We ran SevenNet-0 (machine-learned potential) on Nb₂Se₅ (I4/mmm) (remark: without LO-TO splitting) and found that its highest optical phonon frequency at Γ is 311 1/cm. We ran PET-OMat-S (machine-learned potential) on Cu₆CTe (P-6m2) (remark: without LO-TO splitting) and found that its highest optical phonon frequency at Γ is 733 1/cm. When diamond (carbon) is calculated with DFT (PBE) (remark: without LO-TO splitting), the highest optical phonon frequency at Γ is 1291 1/cm. Experimentally, it has a highest zone-centre phonon of 1332 cm⁻¹ (diamond, single crystal, Raman). We ran SevenNet-l3i5 (machine-learned potential) on InAgAsI (R3m) (remark: without LO-TO splitting) and found that its highest optical phonon frequency at Γ is 205 1/cm. When indium(II) telluride (InTe) (R3m) is calculated with DFT-LDA (remark: without LO-TO splitting), the highest optical phonon frequency at Γ is 208 1/cm. When ordered GeSe₀.₅Te₀.₅ (P4/mmm) is calculated with MACE-MPA-0 (machine-learned potential) (remark: without LO-TO splitting), the highest optical phonon frequency at Γ is 101 1/cm. We ran PET-OMat-S (machine-learned potential) on CoCr₂MnB₂ (Cm) (remark: without LO-TO splitting) and found that its highest optical phonon frequency at Γ is 603 1/cm. When AlGaIn₆N₈ (P3m1) is calculated with GFN1-xTB (tight binding) (remark: without LO-TO splitting), the highest optical phonon frequency at Γ is 490 1/cm. When Al₂In₃As₄Sb (Cm) is calculated with PET-OMAD-S (machine-learned potential) (remark: without LO-TO splitting), the highest optical phonon frequency at Γ is 338 1/cm. We ran rev-vdW-DF2 on hafnium(IV) telluride (HfTe₂) (P-3m1) (remark: without LO-TO splitting) and found that its highest optical phonon frequency at Γ is 178 1/cm. We ran r2SCAN meta-GGA on Zn₂CdMg₂Te₅ (Imm2) (remark: without LO-TO splitting) and found that its highest optical phonon frequency at Γ is 296 1/cm. When cubic lead zirconium oxide (Pm-3m) is calculated with DFT (PBEsol) (remark: without LO-TO splitting), the highest optical phonon frequency at Γ is 556 1/cm.